Simulation summary

## Al2 Ga1 Te3 (space group #12)
r2SCAN+rVV10 results
density: 4.50 g/cm³
energy above competing phases: 0 meV/atom
cohesive energy: 3.45 eV/atom

## Ni3 S8 Ta2 (space group #55)
r2SCAN meta-GGA results
density: 5.37 g/cm³
energy above competing phases: -33 meV/atom
cohesive energy: 4.99 eV/atom

## Ga1 Na1 Te4 Zn2 (space group #82)
r2SCAN meta-GGA results
density: 4.88 g/cm³
energy above competing phases: 68 meV/atom
cohesive energy: 2.57 eV/atom

## Ir1 Sc2 (space group #227)
r2SCAN meta-GGA results
density: 8.11 g/cm³
energy above competing phases: 49 meV/atom
cohesive energy: 5.86 eV/atom
states at Fermi level: 1.08 per eV per atom